Simulation summary

We ran PET-OMat-S (machine-learned potential) on LuSBr (Pmmn) (remark: doubtful: it includes the strain energy of another functional's geometry) and found that its heat of formation is -2.1 eV/atom.
When GeS (#194) is calculated with PBE, the DOS near E$_F$ (about ±0.2 eV) is 0.093 states/eV per atom.
When an ultrathin sheet of AlS is calculated with PBEsol, the lowest q = 0 optical phonon frequency ν$_{opt}$ (minus sign if imaginary) is 80.19 cm⁻¹.
We ran PBE on InGaSnO$_5$ (#10) and found that its distance from tin to the closest atom in its first coordination shell is 2.024 Å and its d$_{max}$ from Sn to its first coordination shell is 2.154 Å.